Q: What does SCAN+rVV10 give for tetragonal Mo1 Si4 Ti1 (space group P4/mmm, tetragonal)?
A: The mean density of states in a window of roughly ±0.2 eV centred on E<sub>F</sub> is 0.314 states/eV per atom.

Task: estimate the PBEsol result for orthorhombic Hf1 O1 V2 (space group Cmmm, orthorhombic).
Answer: magnetization M 0.07 μB per atom